Compound, Space group, System, Functional, Remark, Formation energy E_f [eV]
rhombohedral Hf4Zr3C7, #166, "neutral carbon vacancy (site 4 of 4), 42-atom host supercell, chemical potentials taken from the elemental phases", r²SCAN, -, 1.25
monoclinic ordered Cd0.4Zn0.6S, #8, "neutral cadmium vacancy (site 1 of 2), 30-atom host supercell, chemical potentials taken from the elemental phases", r²SCAN+D4, -, 4.41
trigonal W2Mo3AlN6, #156, "neutral tungsten vacancy (site 2 of 2), 48-atom host supercell, chemical potentials taken from the elemental phases", PET-MAD-S 1.6 (machine-learned potential), -, 1.01
monoclinic Ta2MoAlN2, #11, "neutral antisite aluminum on the tantalum sublattice (site 2 of 2), 24-atom host supercell, chemical potentials taken from the elemental phases", HSE, doubtful: it includes the strain energy of another functional's geometry, 0.14
orthorhombic La3ScO6, #38, "neutral lanthanum vacancy (site 2 of 2), 30-atom host supercell, chemical potentials taken from the elemental phases", MACE-MPA-0 (machine-learned potential), -, 10.39
monoclinic Mo3S3SeTe2, #8, "neutral antisite tellurium on the sulfur sublattice (site 2 of 2), 36-atom host supercell, chemical potentials taken from the elemental phases", HSE06+D3(BJ), doubtful: it includes the strain energy of another functional's geometry, 1.10
monoclinic RhCu2Zn5, #12, "neutral rhodium vacancy, 32-atom host supercell, chemical potentials taken from the elemental phases", r²SCAN, -, 1.73
tetragonal Sc3TaCo4, #123, "neutral antisite scandium on the tantalum sublattice, 32-atom host supercell, chemical potentials taken from the elemental phases", r²SCAN, -, -0.29
orthorhombic Ti2GaGe3, #38, "neutral gallium vacancy, 54-atom host supercell, chemical potentials taken from the elemental phases", GGA-PBEsol, -, 1.38
rhombohedral SrMg4AgZn2, #166, "neutral interstitial magnesium, 32-atom host supercell, chemical potentials taken from the elemental phases", HSE, doubtful: it includes the strain energy of another functional's geometry, 0.77
Cs2RbK2CuSb2, R-3m, "neutral Cs-on-K antisite, 32-atom cell, from the pure elements", LDA, doubtful: it includes the strain energy of another functional's geometry, -0.03
trigonal ordered Sr0.5Ca0.5AgAs, #164, "neutral antisite arsenic on the silver sublattice, 24-atom host supercell, chemical potentials taken from the elemental phases", GGA-PBEsol, -, 0.79
LaHfRh2, P4/mmm, "neutral Rh vacancy, 32-atom cell, from the pure elements", r²SCAN+D3(BJ)-ATM, -, 2.02
hexagonal La3IrPd2Sn3, #189, "neutral antisite palladium on the lanthanum sublattice, 27-atom host supercell, chemical potentials taken from the elemental phases", HSE, doubtful: it includes the strain energy of another functional's geometry, 2.89
cubic ZrCuGa, #216, "neutral copper vacancy, 48-atom host supercell, chemical potentials taken from the elemental phases", PET-MAD-S 1.6 (machine-learned potential), -, 0.49
Pb2STe, P-1, "neutral S vacancy, 32-atom cell, from the pure elements", LDA, doubtful: it includes the strain energy of another functional's geometry, 2.09
ScRuNiSi2, I-4m2, "neutral Ru vacancy, 25-atom cell, from the pure elements", LDA, doubtful: it includes the strain energy of another functional's geometry, 1.67
Cd3HgSe3Te, P3m1, "neutral Se-on-Te antisite, 32-atom cell, from the pure elements", HSE, doubtful: it includes the strain energy of another functional's geometry, -0.25
Sc3RhPd2Ga3, P-62m, "neutral Rh-on-Sc antisite, 27-atom cell, from the pure elements", GGA-PBEsol, -, 1.39
trigonal InGaAl4P6, #156, "neutral phosphorus vacancy (site 6 of 6), 36-atom host supercell, chemical potentials taken from the elemental phases", r²SCAN, -, 4.27
tetragonal SrNiSn2Ge, #107, "neutral strontium vacancy, 25-atom host supercell, chemical potentials taken from the elemental phases", AM05, doubtful: it includes the strain energy of another functional's geometry, 3.23
tetragonal Ca2Ni3P4, #115, "neutral calcium vacancy, 36-atom host supercell, chemical potentials taken from the elemental phases", r²SCAN, -, 3.83
MgCd2Zn2Se5, R3m, "neutral Se interstitial, 40-atom cell, from the pure elements", r²SCAN+D3(BJ), -, 1.55
rhombohedral Rh3Cu5, #166, "neutral rhodium vacancy, Rh-rich limit, 32-atom supercell", vdW-DF-C09, doubtful: it includes the strain energy of another functional's geometry, 1.56
alpha-CaB2H8, #70, "neutral interstitial lithium, 44-atom host supercell, chemical potentials taken from the elemental phases", vdW-DF-cx, doubtful: it includes the strain energy of another functional's geometry, 0.76
Ta4InC2As, P-6m2, "neutral In vacancy, 32-atom cell, from the pure elements", MACE-MPA-0 (machine-learned potential), -, 1.82
monoclinic Co3C2Se2O10, #12, "neutral antisite cobalt on the selenium sublattice, 34-atom host supercell, chemical potentials taken from the elemental phases", r²SCAN, -, 1.04
tetragonal ordered Hf0.5Zr0.25Ti0.25O2, #111, "neutral interstitial zirconium, 24-atom host supercell, chemical potentials taken from the elemental phases", r²SCAN, -, 1.37
tetragonal Ag3GeS4, #121, "neutral interstitial helium, 32-atom host supercell, chemical potentials taken from the elemental phases", GGA-PBEsol, -, 0.70
tetragonal Na2PdH4, #139, "neutral interstitial oxygen, 28-atom host supercell, chemical potentials taken from the elemental phases", MS1, doubtful: it includes the strain energy of another functional's geometry, -2.42
Ti6CN2O3, P-1, "neutral C-on-N antisite, 36-atom cell, from the pure elements", r²SCAN, -, 1.36
TiCoNi2Si2, P21/m, "neutral Ti-on-Si antisite (7-fold site), 24-atom cell, from the pure elements", AM05, doubtful: it includes the strain energy of another functional's geometry, 1.45